Calculated properties

Mn2Au3Si [P21/m, no. 11]; r2SCAN; volume 18 Å³/atom
CuW2O6 [Immm, no. 71]; r2SCAN; density 8.48 g/cm³; energy above competing phases 100 meV/atom; cohesive energy 6.05 eV/atom; states at Fermi level 0.19 per eV per atom
Fe2Ni2PdAs4 [P21/m, no. 11]; r²SCAN+rVV10; volume 14 Å³/atom
BaZnSb2O5 [C2/c, no. 15]; r2SCAN; formation energy -1.8 eV/atom